According to DFT (PBEsol), the (10-10) surface of YSc2S3 (P-3m1) (9.6 Å film) has a surface energy σ of 1.35 J/m².

At the r2SCAN+D3(BJ)+SOC level, MgY2F8(001) surface (C2/m) (12.9 Å film) shows an E_vac − E_CBM of 0.91 eV.

At the DFT (r2SCAN) level, Cd substituting for Mg in MgRhPdZn (F-43m) (1 in 8) shows a cell parameter a of 6.117 Å, an average distance from the dopant site to its 8 nearest neighbors of 2.683 Å and a change in cell volume per atom of 0.841 %.

At the MACE-MPA-0 (machine-learned potential) level, Ba2CuPd5O8 (P-4m2) shows a polycrystalline shear modulus in the Voigt-Reuss-Hill approximation of 63.39 GPa, a Young's modulus E in the Hill approximation of 164.2 GPa, a maximum zone-centre phonon frequency ω_max of the modelled cell of 467.3 cm-1, a ΔH_mix relative to BaCu3O4 (Pm-3n) and BaPd3O4 (Pm-3n) of -3.813 meV atom⁻¹, a VRH Poisson's ratio of 0.295 and a longitudinal wave velocity of the polycrystalline aggregate of 5.330 km s⁻¹.

According to rSCAN, K2ThF6 (P-62m) has a theoretical largest energy gap near the Fermi level of 7.202 eV and a theoretical energy gap between occupied and unoccupied states of 7.202 eV.

According to hybrid DFT (HSE06), a neutral missing Cu atom (v(Cu)) in SrCaCu2P2 (P-3m1) (24-atom cell, from the pure elements) (remark: doubtful: it includes the strain energy of another functional's geometry) has a formation enthalpy of 1.04 eV.

According to DFT (r2SCAN), Ni2Ag2In5Bi (P3m1) has a mean atomic volume of 21.2 Å3/atom.

At the hybrid DFT (HSE06) level, Au2Ag8Zn(001) surface (C2/m) (12.3 Å film) shows an electronic DOS in a window of about ±0.2 eV centered on the Fermi energy of 0.234 states/eV per atom.

According to hybrid DFT (HSE06), the (11-20) surface of MgLaSc2Pd4 (R-3m) (11.4 Å film) has an electron work function of 3.54 eV.

According to SCAN+rVV10, Cs2KLi3Se3O12 (Imm2) (remark: doubtful: it includes the strain energy of another functional's geometry) has a ΔH_mix relative to CsLiSeO4 (F-43m) and KLiSeO4 (F-43m) of 0.110 meV atom⁻¹.

At the hybrid DFT (HSE06) level, LiPF6 (Fm-3m) shows a cell parameter a of 7.312 Å, a density ρ of 2.581 g cm⁻³, a nearest-neighbor distance averaged over all atoms of 1.663 Å and a closest atom–atom distance of 1.608 Å. Experiment gives LiPF6 (R-3) a density of 2.84 g/cm³.

According to hybrid DFT (HSE06), Mg2La3In4(010) surface (C2/m) (5.0 Å film) (remark: doubtful: it includes the strain energy of another functional's geometry) has a surface energy σ of 0.93 J/m².

According to DFT (r2SCAN), Au3In3S3TeSe2 (Cm) (remark: doubtful: this method may have relaxed the cell to another structure than the given one) has a formation energy from the elements of -0.32 eV atom⁻¹.

According to MACE-MPA-0 (machine-learned potential), Sm2CrMoO8 (I-4m2) has a mean atomic volume of 15.3 Å3/atom.

According to B1WC, InN has a theoretical largest energy gap near the Fermi level of 0.647 eV and a theoretical energy gap between occupied and unoccupied states of 0.647 eV. Measurements on InN (P63mc) find a band gap of 0.7 eV (300 K, direct).

At the hybrid DFT (HSE06) level, the (100) surface of Cr4Ru (I4/m) (6.4 Å film) shows a theoretical E_g of 0.00 eV.

At the DFT (r2SCAN) level, NiCuSb2 (P-3m1) shows an electronic DOS in a window of about ±0.2 eV centered on the Fermi energy of 0.357 states/eV per atom and a Fermi velocity averaged over the Fermi surface of 7.716 10⁵ m/s.

At the DFT (PBEsol) level, CsCuCdSe2 (Cmme) shows a formation energy from the elements of -0.65 eV atom⁻¹.

According to PET-OMat-S (machine-learned potential), In incorporated on the Ti sublattice (In(Ti)) (5-fold site) in HfTi2GeO8 (Cm) (1 in 6) has a substitution energy E_sub of 5.65 eV.

According to DFT (PBEsol), BaSrZnAl (R3m) (remark: without LO-TO splitting) has a highest Γ-point phonon frequency of 251 cm-1.

At the PET-MAD-S 1.6 (machine-learned potential) level, BaIrP (Cmce) (remark: without LO-TO splitting) shows a highest Γ-point phonon frequency of 543 cm-1.

According to HISS, Cs2SnBrI3(100) surface (Immm) (14.4 Å film) has an E_vac − E_CBM of 3.13 eV.

At the DFT (r2SCAN) level, P incorporated on the Te sublattice (P(Te)) (next to 4 Zn) in HgZn2S2Te (P3m1) (1 in 8) (remark: doubtful) shows a net spin magnetisation per cell of 0.109 μ_B and a maximum site-projected spin moment of 0.019 μ_B.

According to DFT (LDA), SrYPb6 (Fm-3m) has a formation energy from the elements of -0.42 eV atom⁻¹.